(100) CoZr2Sc surface (#62), 15.4 Å film / PBEsol / density of states within about 0.2 eV of the Fermi energy: 1.254 states/eV per atom
(10-10) In3Pt2La3 surface (#189), 6.7 Å film / PBEsol (remark: doubtful) / density of states within about 0.2 eV of the Fermi energy: 0.686 states/eV per atom
(11-20) CuNi3Ti2 surface (#164), 4.1 Å film / TASK / density of states within about 0.2 eV of the Fermi energy: 0.772 states/eV per atom
TaWC2 (P-6m2), (11-20) surface, 5.9 Å film / PBEsol / density of states within about 0.2 eV of the Fermi energy: 0.659 states/eV per atom
(001) rock-salt PuSb surface, 6.2 Å film / WC / density of states within about 0.2 eV of the Fermi energy: 4.908 states/eV per atom / near-E_F spin polarization: 96.26 % / largest local spin magnetic moment μ_spin: 4.965 μ_B
LaScRhSi2 (I-4m2), (100) surface, 4.2 Å film / r²SCAN (remark: doubtful) / density of states within about 0.2 eV of the Fermi energy: 0.677 states/eV per atom
Cu5Ag (#38) / AM05 / density of states within about 0.2 eV of the Fermi energy: 0.307 states/eV per atom
MnPt3Cu (Cmcm) / AM05 (remark: not the ground state) / density of states within about 0.2 eV of the Fermi energy: 0.838 states/eV per atom / near-E_F spin polarization: 41.67 % / largest local spin magnetic moment μ_spin: 3.581 μ_B
Al5Co4Ru, slab model of the (101) surface, about 11 Å thick ({510} on the underlying cubic axes), with Ti for the outermost Al / PBEsol / density of states within about 0.2 eV of the Fermi energy: 0.656 states/eV per atom / near-E_F spin polarization: -13.24 % / largest local spin magnetic moment μ_spin: 1.321 μ_B
(001) Cu2Au5 surface (#15), 10.9 Å film / TM (remark: doubtful: the cells may differ in a second way, such as a distortion that only some of them made, so their differences needn't come from the stated change) / density of states within about 0.2 eV of the Fermi energy: 0.285 states/eV per atom
(010) NiNbGe surface (#62), 3.7 Å film / PBEsol / density of states within about 0.2 eV of the Fermi energy: 1.131 states/eV per atom
Al3CuCoRh (#38) / MS-B86bl / density of states within about 0.2 eV of the Fermi energy: 0.507 states/eV per atom
NiPdGe2 (#11) / r²SCAN / density of states within about 0.2 eV of the Fermi energy: 0.325 states/eV per atom
(100) CuNiLaSi2 surface (#119), 4.1 Å film / AM05 (remark: doubtful) / density of states within about 0.2 eV of the Fermi energy: 0.635 states/eV per atom
(11-20) NiSr2Ge surface (#160), 6.3 Å film / PBEsol / density of states within about 0.2 eV of the Fermi energy: 0.967 states/eV per atom
Ni2PtRu (#123) / PBEsol / density of states within about 0.2 eV of the Fermi energy: 1.115 states/eV per atom / arithmetic mean of the Voigt and Reuss shear moduli: 124.9 GPa / VRH Young's modulus: 325.4 GPa / C11: 470.4 GPa / C12: 159.3 GPa / C13: 216.7 GPa
FeCo2Ni2 (R3m), (11-20) surface, 6.1 Å film / r²SCAN / density of states within about 0.2 eV of the Fermi energy: 0.824 states/eV per atom / near-E_F spin polarization: -61.95 % / largest local spin magnetic moment μ_spin: 3.248 μ_B
IrRu2O6, slab model of the (0001) surface, about 8 Å thick ({111} on the underlying cubic axes) / r²SCAN / density of states within about 0.2 eV of the Fermi energy: 0.291 states/eV per atom
Mg3AuAg2 (P4/mmm) / r²SCAN / density of states within about 0.2 eV of the Fermi energy: 0.279 states/eV per atom
(101) ordered Hf2Ge0.5Si0.5 surface (#124), 10.2 Å film / TM / density of states within about 0.2 eV of the Fermi energy: 0.632 states/eV per atom
(101) Au2LaCa2 surface (#127), 7.6 Å film / r²SCAN+SOC / density of states within about 0.2 eV of the Fermi energy: 0.838 states/eV per atom
(110) ZrHf2C3 surface (#139), 4.6 Å film / HSE06 / density of states within about 0.2 eV of the Fermi energy: 0.050 states/eV per atom
Cr2Rh2C, (10-11) film, about 9 Å thick (on the ordered crystal's own axes), with Fe for the outermost Cr / PBEsol / density of states within about 0.2 eV of the Fermi energy: 0.956 states/eV per atom / near-E_F spin polarization: -7.88 % / largest local spin magnetic moment μ_spin: 1.974 μ_B
(11-20) Y3Ca surface (#187), 5.4 Å film / PBEsol / density of states within about 0.2 eV of the Fermi energy: 2.143 states/eV per atom